B3 ZnO, Mn dopant on a Zn site (Mn_Zn), 1 in 27 by hybrid DFT (HSE06) -> substitution energy E_sub -0.62 eV
monoclinic Ge1 K3 Se3 (C2/m, No. 12), Ga dopant on a Ge site (Ga_Ge), 1 in 4 by DFT (r2SCAN) -> substitution energy E_sub 0.16 eV
D019 MoIr3, Co dopant on an Ir site (Co_Ir), 1 in 18 by SevenNet-0 (machine-learned potential) -> substitution energy E_sub 0.56 eV
Co3Se4O10Cl2 (C2/m), In substituting for Co (site 1 of 2), 1 in 6 by DFT (r2SCAN) -> substitution energy E_sub -0.19 eV
trigonal Cu1 Te2 Zr6 (P31m, No. 157), Cl dopant on a Te site (Cl_Te), 1 in 12 by hybrid DFT (HSE06) -> substitution energy E_sub 1.91 eV
rhombohedral InSe, Y dopant on an In site (Y_In) (site 1 of 2), 1 in 14 by DFT-LDA (remark: doubtful: it includes the strain energy of another functional's geometry) -> substitution energy E_sub -1.64 eV
cinnabar-type HgSe, Sn dopant on a Hg site (Sn_Hg), 1 in 12 by DFT (r2SCAN) (remark: doubtful: it includes the strain energy of another functional's geometry) -> substitution energy E_sub 0.10 eV
UIn3 (Pm-3m), Al substituting for In, 1 in 24 by PET-OMat-S (machine-learned potential) -> substitution energy E_sub 0.12 eV
triclinic In2 P1 Sb1 (P-1, No. 2), As dopant on a P site (As_P) (6-fold site), 1 in 9 by DFT (r2SCAN) -> substitution energy E_sub -0.18 eV
orthorhombic Ba2 Bi2 O7 (Imma, No. 74), Sb dopant on a Bi site (Sb_Bi) (site 1 of 2), 1 in 8 by DFT (r2SCAN) (remark: doubtful) -> substitution energy E_sub -2.27 eV
monoclinic Mg5 O8 Zn3 (P2/m, No. 10), Li dopant on a Mg site (Li_Mg) (site 2 of 3), 1 in 10 by r2SCAN+D3(BJ) -> substitution energy E_sub 3.53 eV
Ga8P7As (Fmm2), Sb substituting for P (site 3 of 3), 1 in 14 by hybrid DFT (HSE06) (remark: doubtful: it includes the strain energy of another functional's geometry) -> substitution energy E_sub 1.02 eV
orthorhombic Ge1 Si2 (Fmmm, No. 69), Ga dopant on a Ge site (Ga_Ge) (next to 2 Ge and 2 Si), 1 in 12 by hybrid DFT (HSE06) -> substitution energy E_sub 0.61 eV
triclinic Mo2 Nb2 S5 Se3 (P1, No. 1), P dopant on a Se site (P_Se) (site 1 of 3), 1 in 6 by DFT-LDA (remark: doubtful: it includes the strain energy of another functional's geometry) -> substitution energy E_sub 1.31 eV
YCo2In (Pmma), Al substituting for In, 1 in 8 by r2SCAN+rVV10 (remark: doubtful: it includes the strain energy of another functional's geometry) -> substitution energy E_sub 0.07 eV
monoclinic Cd3 Hg2 Se5 (Cm, No. 8), Te dopant on a Se site (Te_Se) (site 3 of 5), 1 in 15 by SCAN+rVV10 (remark: doubtful: it includes the strain energy of another functional's geometry) -> substitution energy E_sub 0.42 eV
TaIrNiZn (I-4m2), Fe substituting for Ir, 1 in 8 by MACE-MPA-0 (machine-learned potential) -> substitution energy E_sub 1.23 eV
Ti3Ni (Pm-3n), Mo substituting for Ti, 1 in 24 by DFT (PBEsol) -> substitution energy E_sub -0.21 eV
tetragonal Al1 Cu1 Te4 Zn2 (I-42m, No. 121), In dopant on an Al site (In_Al), 1 in 5 by SOGGA (remark: doubtful: it includes the strain energy of another functional's geometry) -> substitution energy E_sub 0.26 eV
monoclinic K1 Li1 O2 Zn1 (C2/m, No. 12), Fe dopant on a Zn site (Fe_Zn), 1 in 6 by DFT (r2SCAN) -> substitution energy E_sub 0.89 eV
hexagonal C2 Ga1 V3 (P6_3/mmc, No. 194), Sn dopant on a Ga site (Sn_Ga), 1 in 8 by DFT (PBEsol) -> substitution energy E_sub 0.70 eV
triclinic Hf2 S3 Se5 Zr2 (P1, No. 1), As dopant on a Se site (As_Se) (site 4 of 5), 1 in 10 by r2SCAN+D3(BJ) -> substitution energy E_sub 2.28 eV
Cd2Zn2Se3Te (R3m), Cu substituting for Cd (site 1 of 2), 1 in 8 by DFT (PBEsol) -> substitution energy E_sub 1.30 eV
orthorhombic Au1 Ga1 Sn1 Zr1 (Pmmm, No. 47), Tl dopant on a Ga site (Tl_Ga), 1 in 8 by hybrid DFT (HSE06) (remark: doubtful: it includes the strain energy of another functional's geometry) -> substitution energy E_sub 0.94 eV
orthorhombic Mg2 O4 Si1 (Cmc2_1, No. 36), Lu dopant on a Mg site (Lu_Mg) (4-fold site), 1 in 12 by DFT (PBEsol) -> substitution energy E_sub 1.34 eV
tetragonal In4 Pd1 Zn1 (P4/mmm, No. 123), Sn dopant on an In site (Sn_In), 1 in 16 by r2SCAN+SOC (remark: doubtful: it includes the strain energy of another functional's geometry) -> substitution energy E_sub 0.20 eV
Na3MgHP2O8 (P-1), Ge substituting for P, 1 in 6 by DFT (r2SCAN) -> substitution energy E_sub 5.66 eV
orthorhombic As3 Cu4 Ge1 Sr2 (C222, No. 21), Ca dopant on a Sr site (Ca_Sr), 1 in 6 by hybrid DFT (HSE06) (remark: doubtful: it includes the strain energy of another functional's geometry) -> substitution energy E_sub 0.14 eV
orthorhombic Mo3 Ta5 (Pmm2, No. 25), W dopant on a Mo site (W_Mo) (next to 2 Mo and 6 Ta), 1 in 12 by DFT (r2SCAN) -> substitution energy E_sub 0.18 eV
stannite-type Cu2CoSnSe4, Hg dopant on a Cu site (Hg_Cu), 1 in 8 by SCAN+rVV10 (remark: doubtful: it includes the strain energy of another functional's geometry) -> substitution energy E_sub 0.69 eV
4Hc-TaSe2, Sn dopant on a Se site (Sn_Se) (site 1 of 4), 1 in 24 by HSE06+D3(BJ) (remark: doubtful: it includes the strain energy of another functional's geometry) -> substitution energy E_sub 1.66 eV
Pd3Ni3GeSi2 (P31m), Ga substituting for Si, 1 in 6 by DFT (r2SCAN) (remark: doubtful: it includes the strain energy of another functional's geometry) -> substitution energy E_sub 0.20 eV